Computed values

crystal	space group	system	method	remark	result
TaW4Mo4	I4/mmm	(100) surface, 9.5 Å film	r²SCAN+SOC	-	work function 4.14 eV
Ag8Cu8PO11	C222, #21	-	r²SCAN+D3(BJ)-ATM	doubtful: the cells may be in different spin or electronic states, so their differences needn't come from the stated change	density of states within about 0.4 eV of the Fermi level 0.308 states/eV per atom
Nb2MoRu	Fm-3m, #225	Fe on the Mo site, sublattice concentration 1/8	DFT (PBEsol)	-	density of states within about 0.4 eV of the Fermi level 0.585 states/eV per atom; spin polarisation near the Fermi level 4.70 %; net spin moment of the cell 1.571 μB; largest spin moment on one atom 1.789 μB
Hf5MoSi4	P4/m, #83	neutral native Mo interstitial, 30 atoms per supercell	DFT (r2SCAN)	-	largest shift of a host atom 0.474 Å
VMo2S4	P-1, #2	Ti on the vanadium site, sublattice concentration 1/4	PBEsol+DMFT	-	largest lasting moment of a d shell in the paramagnet 2.154 μB; largest instantaneous moment of a d shell 2.581 μB
Sc2FePt	Fm-3m, #225	neutral antisite Pt on the Fe sublattice, relative to the pure elements, supercell of 32 atoms	DFT (r2SCAN)	doubtful: the cells may be in different spin or electronic states, so their differences needn't come from the stated change	formation energy -3.99 eV
Hf3Zr3VBi2	P31m	-	AM05	-	density of states within about 0.4 eV of the Fermi level 0.830 states/eV per atom
Ag4Cu5	P-1, #2	-	DFT (r2SCAN)	-	calculated band gap 0.00 eV
SrInClBr2	P21/m, #11	-	vdW-DF3-opt2	doubtful: it includes the strain energy of another functional's geometry	formation energy -1.88 eV per atom
Sn6PbGeSi4	C222	-	PBEsol+D3	-	density of states within about 0.4 eV of the Fermi level 0.080 states/eV per atom
Mo2ReSnS8	Imm2, #44	W on the Mo site, sublattice concentration 1/4	rev-vdW-DF2	-	density of states within about 0.4 eV of the Fermi level 0.118 states/eV per atom
Nb2Ir2In	P4/mbm, #127	(100) face, 7.7 Å thick film	DFT (PBEsol)	-	density of states within about 0.2 eV of the Fermi level 0.885 states/eV per atom
Ti2Pd2GaBi	I-42d, #122	neutral antisite Ti on the Bi sublattice, relative to the pure elements, supercell of 24 atoms	PET-OMat-S (machine-learned potential)	-	formation energy 1.75 eV
Ag5Se4	I4/m, #87	-	DFT (PBEsol)	-	volume 24.1 Å³ per atom
AlIn3O4	Amm2	-	SG4	-	shear modulus (Hill average) 22.69 GPa; Young's modulus (Hill average) 63.07 GPa; highest zone-centre vibration of the computed cell 633.0 cm⁻¹; energy of mixing from InO and AlO in the I4/mmm structure -17.72 meV/atom; Poisson's ratio (Hill average) 0.390; longitudinal speed of sound in a polycrystal 4.820 km/s
Ca3Hf2TaN6	C2/m, #12	(100) face, 20.8 Å thick film	SOGGA	doubtful	work function 1.90 eV